Simulation summary

ScRh<sub>6</sub>Ge<sub>4</sub> (P-6m2, No. 187) / DFT (r2SCAN) / real part of the dielectric function at 633 nm: 1.0 / dielectric loss factor ε″ at 633 nm wavelength: 22
Ba<sub>3</sub>SnP<sub>3</sub> (Pnma, No. 62) / r2SCAN+rVV10 / theoretical energy gap: 0.00 eV
Fe<sub>2</sub>PtAu (Pmmm, No. 47) / DFT (r2SCAN) / worst-axis ρ<sub>0λ</sub>: 14.4 ×10⁻¹⁶ Ω m² / spin polarisation of the current: 55 %
HfPd4In3 (I4/mmm) / DFT (r2SCAN) / abs. cross section per particle volume (small sphere in water, 400–700 nm): 18 μm²/μm³ / abs. cross section per particle volume (small sphere in water, 700–1350 nm): 6.1 μm²/μm³
V<sub>9</sub>Mn<sub>2</sub> (C2/m, No. 12) / DFT (r2SCAN) / Fermi-level DOS projected onto V 3d orbitals (per eV per V atom): 0.99 / Fermi-level DOS projected onto Mn 3d orbitals (per eV per Mn atom): 0.51
AuHf<sub>3</sub>N<sub>2</sub> (P6<sub>3</sub>/mmc, No. 194) / DFT (r2SCAN) / number of 5d electrons per gold atom in filled states: 9.5 / band center ε_5d − E<sub>F</sub> of occupied Au states: -5.08 eV / number of 5d electrons per hafnium atom in filled states: 2.6 / band center ε_5d − E<sub>F</sub> of occupied Hf states: -3.78 eV / number of 2p electrons per nitrogen atom in filled states: 4.1 / band center ε_2p − E<sub>F</sub> of occupied N states: -5.92 eV
CaPd4ZnSn2 (R-3m) / DFT (r2SCAN) / cell volume per atom: 18.3 Å³/atom
C<sub>6</sub>H<sub>16</sub>N<sub>2</sub>O<sub>10</sub>Te<sub>2</sub>V<sub>2</sub> (P-1, No. 2) / r2SCAN+rVV10 shifted to the HSE06 gap / static index of refraction (electronic only): 1.88 / ion-clamped dielectric constant: 3.52 / index of refraction n for 589 nm light: 1.93 / Δn(λ → ∞): 0.122 / refractive-index anisotropy at 589 nm: 0.146 / V<sub>d</sub>: 25
UIr2Zn20 (Fd-3m) / DFT (r2SCAN) / ΔH<sub>f</sub>: -0.20 eV per atom
MgNi<sub>2</sub>SbO<sub>6</sub> (R3, No. 146) / r2SCAN+U / number of 2p electrons per oxygen atom in filled states: 5.1 / band center ε_2p − E<sub>F</sub> of occupied O states: -3.40 eV
Sr2DyCu2GaO7 (No. 46) / r2SCAN+U / largest sphere-integrated spin magnetic moment (4f moments omitted): 0.59 μ_B / splitting between spin-up and spin-down bands averaged over the top 1 eV of filled states: 0.005 eV / splitting between spin-up and spin-down bands averaged over the bottom 1 eV of empty states: 0.002 eV / E(best non-AM order) − E(best AM order): 0.0 meV per magnetic atom
CrPS4 (P-1) / r2SCAN+rVV10 / K/G: 1.66 / speed of longitudinal sound waves: 3.71 km s⁻¹ / v<sub>t</sub>: 2.15 km s⁻¹ / mean sound speed: 2.38 km s⁻¹ / Debye temp.: 254 K / κ<sub>min</sub>: 0.57 W/(m·K)